Calculated properties

At the HSE level, sodium hexafluorophosphate in R-3 shows a calculated bandgap energy of 9.85 eV.
According to r2SCAN+U, NiTeF6 in R-3 has a net magnetization of 0.00 μB per atom.
At the r²SCAN level, BaTaO3 in Pm-3m shows a net magnetization of 0.00 μB per atom.
At the r²SCAN level, Ag6ZrF14 in C2/m shows an electronic contribution to the dielectric constant from r2SCAN of 5.74.
According to GGA-PBE, Gd3H2O2Cl2 in P-3m1 has a maximum local moment m_max of 6.86 Bohr magnetons, a μ_0M_s of 0.42 T, an abs((N_↑ − N_↓)/(N_↑ + N_↓)) at EF of 38 % and an energy of the lowest non-ferromagnetic order relative to the ferromagnetic state of -24 meV per magnetic atom.
Experimentally, CoO(OH) (R-3m) has a density of 4.6 g/cm³. At the r2SCAN+U level, cobalt oxyhydroxide in Cmc2_1 (nonmagnetic calculation) shows a mass density of 4.81 g cm⁻³.
At the GGA-PBE level, NaCaP in P4/nmm shows an E_form of -0.73 eV atom⁻¹.
According to GGA-PBE, FeCoSi in P-3m1 has a mass density of 7.20 g cm⁻³, an energy above the lowest-energy combination of other phases of 46 meV atom⁻¹, an E_coh of 5.23 eV atom⁻¹ and a D(EF) of 0.52 per eV per atom.
At the r²SCAN level, S2O7I3Cl3 in P1 shows an electronic contribution to the dielectric constant from r2SCAN of 3.48.
At the r²SCAN level, BaPbAu2Cl4F2 in Cmm2 shows a net magnetization of 0.00 μB per atom.
At the r2SCAN+U level, ZnCoGe2O6 in C2/c shows a maximum local moment m_max of 2.62 Bohr magnetons, a μ_0M_s of 0.00 T and an energy of the lowest non-ferromagnetic order relative to the ferromagnetic state of -2 meV per magnetic atom.
At the GGA-PBE level, Na2Gd2MgS5 in Cmcm shows a mass density of 3.70 g cm⁻³ and an E_coh of 4.33 eV atom⁻¹.
According to GGA-PBE, TbTmF6 in Fm-3m has a V/N of 20.7 Å^3/atom.
At the HSE level, RbNa2BN2 in I4/mmm shows a calculated bandgap energy of 3.19 eV.
According to GGA-PBE, AgCuB2S4 in I-4 has an E_form of -0.26 eV atom⁻¹.
According to r2SCAN+D4, Bi4Al3I13 in Pm has a net magnetization of 0.00 μB per atom.
According to r2SCAN+U, BeMnO2 in Pna2_1 has a mass density of 4.17 g cm⁻³ and an energy above the lowest-energy combination of other phases of 49 meV atom⁻¹.
According to r²SCAN, LiRh2Ge2 in P4/mbm has a net magnetization of 0.00 μB per atom.
According to HSE, zinc chloride in Pnma has a calculated bandgap energy of 5.23 eV.
According to GGA-PBE, kesterite copper nickel tin sulfide has a mass density of 4.62 g cm⁻³, an energy above the lowest-energy combination of other phases of 39 meV atom⁻¹, an E_coh of 3.72 eV atom⁻¹ and a D(EF) of 0.71 per eV per atom.
According to HSE, LaTiTaO6 in P312 has a calculated bandgap energy of 5.18 eV.
At the GGA-PBE level, potassium tetraselenoantimonate in Cmc2_1 shows a mass density of 3.37 g cm⁻³, an energy above the lowest-energy combination of other phases of -9 meV atom⁻¹ and an E_coh of 2.84 eV atom⁻¹.
According to r2SCAN+rVV10, AgBiSBr2 in Cmcm has an E_form of -0.57 eV atom⁻¹.
At the r²SCAN level, Zr2CoP in P21/m shows a maximum local moment m_max of 0.83 Bohr magnetons, a μ_0M_s of 0.00 T, an abs((N_↑ − N_↓)/(N_↑ + N_↓)) at EF of 0.0 % and an energy of the lowest non-ferromagnetic order relative to the ferromagnetic state of -12 meV per magnetic atom.
According to r²SCAN, MnRhIr in P4/mmm has a mass density of 14.23 g cm⁻³, an energy above the lowest-energy combination of other phases of 13 meV atom⁻¹, an E_coh of 5.57 eV atom⁻¹ and a D(EF) of 0.75 per eV per atom.
According to r²SCAN, wurtz-kesterite Li2ZnGeSe4 has a net magnetization of 0.00 μB per atom.
At the HSE level, Bi2OSe2 in P2_1/c shows a calculated bandgap energy of 1.62 eV.
At the HSE level, La2ScCl9 in P6_3 shows an E_form of -2.46 eV atom⁻¹.
According to HSE, Cs2GeI2Br4 in I4/mmm has a calculated minimum vertical gap between the valence and conduction bands of 0.92 eV.
According to r2SCAN+U, LiPdCrF6 in P4_2nm has an E_form of -2.55 eV atom⁻¹.
At the r²SCAN level, MoRuSi in Pnma shows a B0 of 268 GPa.
According to r²SCAN, GdPdAuIn in R-3m has a net magnetization of 0.00 μB per atom.